DFT results

* PtPdNi2Si4 [Pm]: SevenNet-l3i5 (machine-learned potential) formation energy -0.57 eV/atom
* Hf3CN2 [Cmmm]: PBE formation energy -1.54 eV/atom